Simulation summary

| Formula | Symmetry | System | Theory | Remark | Result |
|---|---|---|---|---|---|
| an extra Ga atom in amorphous La2Si2O7 | - | charge +2, mean over cells' lowest sites | r²SCAN | this method missed its lab check; a learned potential made the glass | nearest-neighbour distance from Ga 1.83 angstrom |
| NH2/NH-terminated β-Si3N4(0001) (6.0 NH2 nm⁻², 6.0 NH nm⁻²) | - | band of the free N-H stretch of hydrogen-bonded NH2 bonded to Hf and Si (the lower in wavenumber of 2 such; one mode per cell) at the reacting site before the step N-H* + N-Hf(NH2)3* → (N)2Hf(NH2)2* + NH3 (earlier: HfCl4 binds at N-H and loses Cl as HCl, then NH3 replaces the grafted group's Cl with NH2, releasing HCl (three times)), 1.5 nm² cell | rev-vdW-DF2 | not checked against measurements | infrared band strength per cell for out-of-plane polarisation 2.5 km/mol |
| amorphous Ta2O5 with 4.7 OH per nm² | - | O atom (in C2H3O2; bonded to C, and to Ta of the surface) of reacted acetic acid (split into C2H3O2 (on Ta) and H (on O)), coverage 0.79 per nm² | r2SCAN+rVV10 | one small patch, and a learned potential made the glass; the surface is metastable, as it has a lower form; other products may be lower | interatomic distance between bonded O and C atoms 1.30 angstrom; O–Ta bond length to the surface 2.06 angstrom; z coordinate relative to the highest non-hydrogen atom of the slab without adsorbate -0.8 angstrom |
| the aqueous cleavage of the Al-O bond of Al(OH)2(H2O)-OSi(OH)3 (a cluster model of a silicate of Al) by H3PO4 | - | 3 further explicit waters, etchant at 1 mol/L, a path on which the metal first binds the new group | ωB97M-V/C-PCM//B3LYP-D4 | this method missed its lab check; includes the metal's uptake of water; the metal may hold too few waters; forms with a further bridge, which can be much lower, were left out | IM3 free energy (ΔG) measured from the separate reactants at 25 °C with a new group other than water attached to the metal before bond cleavage -33.6 kJ mol⁻¹; ΔGPC relative to isolated reactants (T = 25 °C) -28.4 kJ mol⁻¹ |
| nickel silicide NiSi2 | Fm-3m, cubic | nitrogen trapped by the nickel vacancy, N next to 3 Si | r²SCAN | - | minimum N-Si distance 1.72 angstrom; off-center displacement of N from the vacancy at the nearest ideal Ni site 1.33 angstrom |
| clean (111) surface of aluminum | - | N atom (bonded to 4 Al of the surface) of reacted NF3 (split into N (on Al) and 3 × F (on Al)), coverage 0.91 per nm² | PBEsol ΔSCF on r2SCAN+rVV10 geometries | its lab check passed, but had no case like this; other products may be lower | EB(N 1s) (EF = 0, calibrated to one experimental line) 396.72 eV |
| bare rutile GeO2(110) | - | ordered monolayer of the sulfonic acid C6H6O3S (R-SO3H → RSO3* + H*, R = phenyl, H* on a surface anion), 4.2 molecules per nm², 3 per cell | rev-vdW-DF2 | this kind of calculation missed its lab check; sensitive to the slab's thickness; such changes were mostly too negative; not every molecule is bonded to the surface; protons moved, so the layer isn't quite the equation's product | change in work function after coating, taken as the vacuum-level step with band bending neglected -2.60 eV |
| amorphous HfO2 bearing 6.7 OH groups per square nanometer | - | surface O atom (bonded to 3 Hf, and to Hf of the adsorbate; 2.6 Å below the adsorbate-free surface's top heavy atom) beside the adsorbed product of the step O-H* + O-Hf(NEtMe)3* → (O)2Hf(NEtMe)2* + HNEtMe (earlier: Hf(NEtMe)4 binds at O-H and loses NEtMe as HNEtMe), coverage 0.84 per nm² | HSE06 ΔSCF on r2SCAN+rVV10 geometries | its lab check passed, but had no case like this; one small patch, and a learned potential made the glass; the product may have lower forms | BE(O 1s) relative to E_vac of the surface prior to adsorption (single-line experimental calibration) 534.92 eV; binding energy offset of the oxygen 1s photoemission peak from the substrate's own peak 0.57 eV |
| bilayer WSi2N4 in the parallel AbBcBbA BcCaCcB configuration | - | under a vertical pressure of 8 GPa, sites lettered from the bottom, anions in capitals | rev-vdW-DF2 with spin-orbit coupling | not checked against measurements | ⟨φ⟩_top − ⟨φ⟩_bottom (layer averages of the electrostatic potential at the atoms) 358.3 mV |
| amorphous gallium-zinc oxide (2:1 Ga:Zn) | - | Ga atom (bonded to 4 O; 3.22 Å from the defect) at interstitial H (charge -1; as H on metal; nearest metals Ga at 1.6 Å, Zn at 1.8 Å, Ga at 3.0 Å, Ga at 3.1 Å and Ga at 3.2 Å) | LAK on r2SCAN geometries | such values missed their lab check; a learned potential made the glass; usually not the lowest form at this charge; includes a lasting rearrangement of the glass | ⁷¹Ga quadrupole coupling constant (C_Q) 15.7 MHz |
| gaseous LaH(OEt) | - | name: ethoxohydridolanthanum | ωB97M-V//ωB97X-D3(BJ) | not checked against measurements | AEA 0.68 eV |
| antipolar orthorhombic Pbca HfO2 with a scandium cation fraction of 12.5% and a compensating oxygen-vacancy concentration of 3.12% of O sites | - | clamped to the polar phase's (111) plane at -2% biaxial strain, in its own lowest orientation, one quasi-random Hf28Sc4O62 cell | HSE06 on r2SCAN+rVV10 geometries | not checked against measurements | highest occupied level relative to that of the polar Pca2_1 film, aligned at the anions -0.11 eV; ΔEC relative to the polar Pca21 film (aligned at the anions) -0.19 eV |
| amorphous gallium-zinc oxide (5:1 Ga:Zn) | - | Ga atom (bonded to 4 O; 3.70 Å from the defect) at an O vacancy holding one H (charge -1; as H on metal; the missing O was bonded to 3 Ga; nearest metals Ga at 1.6 Å, Ga at 1.7 Å, Ga at 2.1 Å, Ga at 3.2 Å and Ga at 3.6 Å) | HSE06 on r2SCAN geometries | such values missed their lab check; a learned potential made the glass; metals trap two of the electrons | ⁷¹Ga quadrupole coupling constant (C_Q) -36.0 MHz |
| Zr_Zn at the 180° (21-30) domain wall in wurtzite ZnO | - | an IDB* with a kink every 2½ cells, whose step moves those kinks, charge +2, one defect per 89 Å² of wall | r2SCAN on r2SCAN+rVV10 geometries | not checked against measurements | pristine-wall migration barrier for the same area of wall 0.486 eV |
| SiHMe3 adsorbed on bare hexagonal La2O3(0001) | - | coverage 0.83 per nm², reacted: split into SiC3H9 (on O) and H (on La), 1 Si-H bond opened | RPBE-D3//r2SCAN+rVV10 | not checked against measurements; other products may be lower | adsorption energy of the reacted state relative to the gas-phase molecule (negative if exothermic) -0.37 eV |
| amorphous In-Zn oxide (In:Zn = 1:2) | - | In atom (bonded to 6 O at 2.05 to 2.27 Å), defect-free, quenched sample 6 | LAK on r2SCAN geometries | such values missed their lab check, which had only other elements; a learned potential made the glass | QCC C_Q for In-115 159 MHz |
| amorphous InGaZnO4 slab bearing 6.9 OH per square nanometer of surface | - | band of the O-H stretch of weakly hydrogen-bonded OH bonded to Ga (one mode per cell) at the reacting site before the step O-H* + TiCl4 → O-TiCl3* + HCl, 1.2 nm² cell | rev-vdW-DF2 | such values missed their lab check in r2SCAN+rVV10; one small patch, and a learned potential made the glass | harmonic frequency ω 3661 cm⁻¹ |
| (111) face of bare silver | - | ordered monolayer of the amine C12H27N (R-NH2 → RNH2*, R = dodecyl), 5.56 molecules per nm², 2 per cell | rev-vdW-DF2 | this kind of calculation missed its lab check; such tilts were far too large; not every molecule is bonded to the surface | average inclination of the tails to the substrate normal 19.5 ° |
| SiO2(101) (α-cristobalite, 4.9 single silanols/nm²) | - | band of the symmetric C-H stretch of CH2 bonded to two C (2 modes per cell) at the reacting site after the step O-H* + SiMe3(NC4H8) → O-SiMe2(NC4H8)* + CH4, 1.6 nm² cell | r2SCAN+rVV10 | not checked against measurements; the product may have lower forms | infrared band strength per cell for out-of-plane polarisation 6.4 km/mol |
| titanium carbide TiC | Fm-3m, cubic | single additional Ga atom, having taken the site of one C, which it pushed off | r²SCAN | - | q_Bader(Ga) -0.28 e; magnetic moment on the Ga atom 0 Bohr magnetons; V_rel 18.7 Å3; minimum Ga-C distance 2.01 angstrom; minimum Ga-Ti distance 2.36 angstrom |
| Lu2Ni2Al intermetallic | Immm, orthorhombic | - | r²SCAN | not checked against measurements | Al-s fraction of the projected DOS at the Fermi energy 1 %; percentage Al p character of the projected density of states at the Fermi level 22 % |
| C2H5 adsorbed on the Al/Cu-terminated (001) surface of η2-CuAl, indexed with b < c < a | - | - | rev-vdW-DF2 | - | net adsorbate charge (Bader partitioning of the electron density) -0.72 e; Δφ on adsorption at 1.23 nm² per adsorbate 0.05 eV; largest harmonic frequency of the adsorbed species 2970 cm⁻¹ |
| antiferrodistortive SrTiO3 | - | H interstitial, charge +1, C1 but nearly C2v symmetry, local vibrational mode: the highest of 2, mainly a stretch of O-H | r²SCAN | the perfect host has unstable modes in r2SCAN | harmonic frequency ω 3611 cm⁻¹; harmonic frequency with the defect's H replaced by D 2626 cm⁻¹; harmonic wavenumber after ¹⁶O → ¹⁸O isotopic substitution of one oxygen atom 0.97 Å from the defect's hydrogen 3600 cm⁻¹ |
| As• site back-bonded to two Ga and one As, near the interface of Al2O3 grown on As-terminated GaAs(001) | - | 1.6 Å into the GaAs from interface 2, the lower As-terminated (001) face of GaAs against Al2O3, total charge 0, reaction: As-H + H2O → As-OH + H2 | HISS | one path at one site in one model; a route with other bond changes is lower; an end point may not be fully relaxed; more than one step, with one saddle converged; the path dips below its start; a lower spin state wasn't relaxed; not checked against measurements | Ea (forward) 2.79 eV |
| surface-fluorinated monoclinic HfO2(-111) (F coverage: 18.3 atoms/nm²) | - | reaction Hf* + 4 F* + CH3OH(g) → Hf vacancy + HfF3(OCH3)(g) + HF(g) at a top Hf atom (originally bonded to 6 F; already out on the surface, 6.3 Å from its lattice site), in a rebuilt form of the surface, 1.31 nm² cell | r2SCAN+rVV10 | this method missed its lab check on which materials etch; the surface has many rebuilt forms, and lower ones may exist; the surface is metastable, as it has a lower form | overall reaction energy per removed atom 2.96 eV |
| Nb | Im-3m, cubic | iron on the niobium sublattice at the γus configuration for (110) slip by 1/2[1-11] | r²SCAN | - | Q_Bader(Fe), site nearest the fault plane -0.75 e; nearest-neighbor distance of Fe on the site nearest the fault plane 2.663 angstrom; Q_Bader(Fe), far from the fault -0.74 e; dNN(Fe) far from the fault 2.792 angstrom; ΔV_rel at a site remote from the fault plane -6.7 Å3 |
| (111) face of bare iridium | - | ordered monolayer of the phosphonic acid C18H39O3P (R-PO(OH)2 → RPO3H* + ½ H2, R = octadecyl), 5.24 molecules per nm², 1 per cell | rev-vdW-DF2 | this kind of calculation missed its lab check; such tilts were far too large | chain tilt angle from the surface normal 4 ° |
| amorphous gallium zinc oxide (Ga:Zn = 1:5 in atomic ratio) with interstitial oxygen | - | charge -2, as an oxide ion, with O bonded to Ga at 1.89 Å, Ga at 2.00 Å, Zn at 2.02 Å, Zn at 2.07 Å | r²SCAN | a learned potential made the glass; a lower form exists | largest harmonic vibrational wavenumber with only the defect atoms free to move 552 cm⁻¹; AIM charge q(O) of that atom -1.30 e |
| vitreous As2Se3 | - | one CO2 molecule, at one cell's bottleneck, centred 1.62 Å from the nearest atom of the undisturbed glass, closest contact O to Se 3.04 Å, at the transition state | r2SCAN+rVV10 | a learned potential made the glass | 7th largest harmonic wavenumber of the guest species with the host immobilized 90 cm⁻¹; 8th largest harmonic wavenumber of the guest species with the host immobilized 70 cm⁻¹ |
| Br-terminated Si(100)-(2×1), one Br per dimer atom, after substituting F for 6.8 Br per nm² | - | removal of one surface atom as SiF(g), 1.18 nm² cell | RPBE//r2SCAN+rVV10 | not checked against measurements; an upper bound | removal energy of the most easily removed site found, with surface species providing any ligands 5.12 eV |
| cubic Y2O3 | - | complex formed by Y-site Al and O-site N, charge 0, spin 1/2, on the Y site with 6 O at a mean 2.28 Å, about C1 symmetry, nucleus: O with 3 Y at 2.17 to 2.20 Å, 2.83 Å from the atom with the most spin | HSE | - | Fermi contact hyperfine coupling a_iso of ¹⁷O -12.6 MHz; electron–nuclear dipolar coupling constant T for ¹⁷O (A∥ = A_iso + 2T) -7.73 MHz; electric quadrupole interaction constant eQV_zz/h of O-17 0.75 MHz; electric field gradient asymmetry parameter 0.81; N↑ − N↓ in the atom's Voronoi cell 0.046 electrons; Ns↑ − Ns↓ in the atom's PAW sphere 0.002 electrons |
| reactant complex of the gas-phase oxidative addition Rh(hfac)(CO) + CH3CH2I → Rh(C2H5)(hfac)I(CO) | - | singlet; hfac: hexafluoroacetylacetonate | ωB97X-D3(BJ) | - | C-I internuclear distance for the bond broken in going from reactants to products 2.13 angstrom; bond order (Mayer) of the C–I bond broken on going from reactants to products 1.00; r_Rh–C (bond formed during the reaction) 3.61 angstrom; Mayer bond order for the rhodium–carbon bond established in the course of the reaction 0.00; r_Rh–I (bond formed during the reaction) 2.57 angstrom; Mayer bond order for the rhodium–iodine bond established in the course of the reaction 0.68 |